Calculated properties

When K3BaSe2Cl (#123) is calculated with DFT-r2SCAN, the length of lattice vector a is 6.551 Å and the c-axis length is 6.406 Å.

We ran DFT (LDA) on Lu substituting for Sc in ScNbCo2Sb2 (R3m) (1 in 4) and found that its length of lattice vector a is 4.182 Å, its c-axis length is 20.46 Å, its doped-site bond distance d_avg, averaged over the 10 nearest neighbours is 2.831 Å and its ΔV_atom/V_atom is 0.930 %.

When a nanosheet of Mo2Se3Te is calculated with DFT-r2SCAN, the mean distance to the closest neighbouring atom is 2.561 Å, the thickness excluding van der Waals radii is 3.824 Å, the length of lattice vector a is 3.378 Å, the lattice parameter b is 11.67 Å and the average distance d_avg from Se to the 3 nearest atoms is 2.536 Å.

When Al3GaSe4 (I-42m) is calculated with DFT-r2SCAN, the DOS within ~0.4 eV of EF is 0.074 states/eV per atom.

When a (0001)-oriented surface of WMo3 (#166) (thickness t = 5.4 Å) is calculated with DFT-PBEsol, the work function φ is 4.16 eV.

We ran DFT-PBE on neutral F in an interstitial position in Ga3As2Sb (#156) (simulation box of 36 atoms) and found that its largest displacement of a host atom is 0.260 Å.

We ran DFT-HSE06 on CdZn5O6 (#156) and found that its calculated widest DOS gap near the Fermi level EF is 1.692 eV and its calculated HOMO-LUMO energy gap ΔEHL is 1.692 eV.

We ran DFT-PBE on LiGe (#141) and found that its DOS within ~0.4 eV of EF is 0.221 states/eV per atom.

When a neutral vacant Si site (site 2 of 3) in SiSn (#156) (simulation box of 24 atoms) is calculated with r²SCANh (remark: doubtful), the total spin magnetic moment of the cell is 0.500 μB and the largest on-site spin moment is 0.106 μB.

We ran DFT (LDA) on a (010)-oriented surface of YNiC2 (#38) (thickness t = 4.5 Å) and found that its work function φ is 4.34 eV.

We ran DFT-PBE on the (110) surface of MoC (F-43m) (6.6 Å film) and found that its DOS within ~0.2 eV of EF is 0.588 states/eV per atom.

When a (110)-oriented surface of CoCuAl2 (#123) (thickness t = 12.2 Å) is calculated with DFT-r2SCAN, the DOS within ~0.2 eV of EF is 0.348 states/eV per atom, the near-EF spin polarization is -2.56 % and the largest on-site spin moment is 1.213 μB.